orthorhombic Tl2Cu2SnTe4 in Fmm2 by DFT-r2SCAN => mass density 7.36 g/cm3, decomposition energy (negative if stable) 24 meV per atom, cohesive energy 2.93 eV/atom
Sb2AsTe in P-3m1 by r2SCAN+rVV10, with independent particles => thin-film extinction coefficient (k) at λ = 248 nm 2.12, Re(ñ) of the film at 248 nm 1.05
tetragonal Zr2CoAl8 in P4/mmm by G0W0 from r2SCAN => inelastic lifetime τ of 2 eV electrons in the G0W0 approximation 9.3 fs, electron IMFP at 2 eV (G0W0) 3.7 nm, electron IMFP at 5 eV (G0W0) 1.0 nm, τ_h at 2 eV (G₀W₀) 8.8 fs, G0W0 hole inelastic mean free path at 2 eV 2.6 nm
orthorhombic Ca3Ni2Sn7 (100) in Cmmm, no spin by r2SCAN+rVV10 => WF 4.00 eV
trigonal FeZrCl6 in P-31c by r2SCAN+U+rVV10 => ΔH_f -1.76 eV/atom
trigonal Y2O2(O2) in P-3m1, (10-11)-oriented surface by DFT-r2SCAN => specific surface energy 0.39 J m-2
Ta7Fe6 in R-3m by DFT-r2SCAN => intermediate-to-maximum principal plasma frequency ratio 1, solar absorptivity of a planar surface 37 %, luminous transmittance in daylight (10 nm film) 16 %, plasmonic FOM (−Re ε/Im ε) at 633 nm 0.02, reflectivity R(λ = 633 nm) 61 %, variation of reflectance R with polarisation at 633 nm 3 points
tetragonal CaLa3Si8 in P-4m2 by DFT-r2SCAN => frequency increase Δω of the highest Raman mode on a linear contraction of 1% 17.6 cm⁻¹